Calculated properties

[ωB97M-V//r2SCAN+rVV10] surface site with coordination number 5 on α-AlF3(01-12), ligand transfer F* + AlCl(CH3)2 → CH3* + AlFCl(CH3), which hands CH3 to a top Al atom (originally bonded to 5 F), 1.92 nm² cell (remark: not checked against measurements): E(most strongly bound state found) − E(separated reactants) = -2.22 eV, ΔE_rxn from the most strongly bound state found to the separated products = 3.07 eV
[rev-vdW-DF2//r2SCAN+rVV10] a-Al2O3 surface, F surface density 7.2 nm⁻², ligand transfer F* + Zn(CH3)2 → CH3* + ZnF(CH3), which hands CH3 to a top Al atom (originally bonded to 2 O and 2 F), 1.11 nm² cell (remark: not checked against measurements; one patch of a glass that a learned potential made; the surface is metastable, as it has a lower form): E(most strongly bound state found) − E(separated reactants) = -0.90 eV, ΔE_rxn from the most strongly bound state found to the separated products = 1.56 eV
[rev-vdW-DF2//r2SCAN+rVV10] fluorinated wurtzite ZnO(10-10), with 11.9 F per nm², ligand transfer F* + Sn(CH3)4 → CH3* + SnF(CH3)3, which hands CH3 to a top Zn atom (originally bonded to 4 F and 1 O), 1.34 nm² cell (remark: not checked against measurements; the surface is metastable, as it has a lower form): E(most strongly bound state found) − E(separated reactants) = -0.63 eV, ΔE_rxn from the most strongly bound state found to the separated products = 1.02 eV
[rev-vdW-DF2//r2SCAN+rVV10] LaF3(0001) slab, ligand transfer F* + SiF2Cl2 → Cl* + SiF3Cl, which hands Cl to a top La atom (originally bonded to 9 F), 1.33 nm² cell (remark: not checked against measurements): E(most strongly bound state found) − E(separated reactants) = -1.19 eV
[r2SCAN+rVV10] ZnF2(110) carrying one additional ZnF2 formula unit, ligand transfer F* + TiCl4 → Cl* + TiFCl3, which hands Cl to the added Zn atom (originally bonded to 5 F), 1.65 nm² cell (remark: not checked against measurements): E(most strongly bound state found) − E(separated reactants) = -1.93 eV
[ωB97M-V//r2SCAN+rVV10] HfF4(100) slab, ligand transfer F* + Ga(CH3)3 → CH3* + GaF(CH3)2, which hands CH3 to a top Hf atom (originally bonded to 6 F), 1.52 nm² cell (remark: not checked against measurements): E(most strongly bound state found) − E(separated reactants) = -1.32 eV, ΔE_rxn from the most strongly bound state found to the separated products = 2.24 eV